Simulation summary

Ia-3 Dy2O3(110) on P42/nmc ZrO2(100)
functional: r2SCAN+rVV10 with HSE06 band edges
remark: 4f levels left out
valence band discontinuity ΔEv (positive if higher in Dy2O3): -0.101 eV
conduction band discontinuity ΔEc (positive if higher in Dy2O3): -0.301 eV

cubic SrTiO3 (100) with an orthorhombic SrHfO3 (101) overlayer, coincidence cell 3
functional: r2SCAN+rVV10 with HSE06 band edges
valence band discontinuity ΔEv (positive if higher in SrHfO3): -0.402 eV
conduction band discontinuity ΔEc (positive if higher in SrHfO3): 2.01 eV

cubic GaP (110) with a cubic RuSi (110) overlayer
functional: r2SCAN+rVV10 with HSE06 band edges
valence band discontinuity ΔEv (positive if higher in RuSi): 0.979 eV
conduction band discontinuity ΔEc (positive if higher in RuSi): -0.537 eV

hexagonal MoSe2 (0001) with an orthorhombic BaZnF4 (010) overlayer
functional: r2SCAN+rVV10 with HSE06 band edges
valence band discontinuity ΔEv (positive if higher in BaZnF4): -3.71 eV
conduction band discontinuity ΔEc (positive if higher in BaZnF4): 2.05 eV

orthorhombic CaCl2 (010) with a cubic NaCl (100) overlayer
functional: r2SCAN+rVV10 with HSE06 band edges
valence band discontinuity ΔEv (positive if higher in NaCl): -0.342 eV
conduction band discontinuity ΔEc (positive if higher in NaCl): -0.702 eV

tetragonal CuInSe2 (110) with a rhombohedral Ba3V2O8 (01-12) overlayer, coincidence cell 2
functional: r2SCAN+rVV10 with HSE06 band edges
valence band discontinuity ΔEv (positive if higher in Ba3V2O8): -3.13 eV
conduction band discontinuity ΔEc (positive if higher in Ba3V2O8): 1.47 eV

P4/nmm LaSF(001) on R-3m KLaS2(10-14)
functional: r2SCAN+rVV10 with HSE06 band edges
valence band discontinuity ΔEv (positive if higher in LaSF): -0.819 eV
conduction band discontinuity ΔEc (positive if higher in LaSF): -1.91 eV

TiO2 (101) (P4_2/mnm) with an orthorhombic AlTaO4 (001) overlayer, coincidence cell 2
functional: r2SCAN+rVV10 with HSE06 band edges
valence band discontinuity ΔEv (positive if higher in AlTaO4): -0.745 eV
conduction band discontinuity ΔEc (positive if higher in AlTaO4): 0.863 eV

Fm-3m RbI(100) on P42/nmc HfO2(100), fit 2
functional: r2SCAN+rVV10 with HSE06 band edges
valence band discontinuity ΔEv (positive if higher in RbI): 0.903 eV
conduction band discontinuity ΔEc (positive if higher in RbI): -0.796 eV

F-43m BeSe(110) on P21/c Ba2TiO4(010), fit 2
functional: r2SCAN+rVV10 with HSE06 band edges
valence band discontinuity ΔEv (positive if higher in BeSe): 0.415 eV
conduction band discontinuity ΔEc (positive if higher in BeSe): -2.01 eV

cubic BaSnO3 (100) with an orthorhombic LiC (011) overlayer, coincidence cell 2
functional: r2SCAN+rVV10 with HSE06 band edges
valence band discontinuity ΔEv (positive if higher in LiC): 0.105 eV
conduction band discontinuity ΔEc (positive if higher in LiC): 2.16 eV

rhombohedral MgTiO3 (0001) with a tetragonal Ca2ZnN2 (001) overlayer, coincidence cell 2
functional: r2SCAN+rVV10 with HSE06 band edges
valence band discontinuity ΔEv (positive if higher in Ca2ZnN2): 4.23 eV
conduction band discontinuity ΔEc (positive if higher in Ca2ZnN2): 0.559 eV